DFT results

| Formula | Symmetry | Functional | Lattice constant a [Å] | Lattice constant c [Å] | Density [g/cm³] | Mean distance to the nearest neighbour [Å] | Shortest distance from Hg to its first shell of neighbours [Å] | Longest distance from Hg to its first shell of neighbours [Å] |
|---|---|---|---|---|---|---|---|---|
| Be3CdHg3S7 | R3m | r2SCAN meta-GGA | 3.810 | 68.75 | 5.566 | 2.264 | 2.456 | 2.544 |